{"formula": "NH2/NH-terminated β-Si3N4(0001) with 6.0 NH2 nm⁻² and 6.0 NH nm⁻²", "case": "surface N atom (bonded to 2 H and Si, and to Hf of the adsorbate; donating an H bond to N; 0.1 Å below the adsorbate-free surface's top heavy atom; one of 3 alike) beside the adsorbed product of the step Hf-N-H* + TaCl5 → Hf-N-TaCl4* + HCl (earlier: HfCl4 binds at N-H and loses Cl as HCl, then NH3 replaces the grafted group's Cl with NH2, releasing HCl (three times)), coverage 0.67 per nm²", "xc": "r2SCAN on r2SCAN+rVV10 geometries", "remark": "the product may have lower forms", "N Bader charge (ground state) [e]": -1.64, "Bader charge on N in the core-hole state, including the charge of the hole [e]": -1.46, "spread of the N 1s initial-state shifts across like atoms (highest minus lowest) [eV]": 0.44}